First-principles data

With DFT (PBE), we obtain for W2NbGeSi5 [I4mm] a density of states within about 0.2 eV of the Fermi level of 0.214 states/eV per atom. Calculations on NbW3 [Cmmm] (+3% biaxial strain in the (001) plane) with revTPSS yield a density of states within about 0.2 eV of the Fermi level of 0.422 states/eV per atom.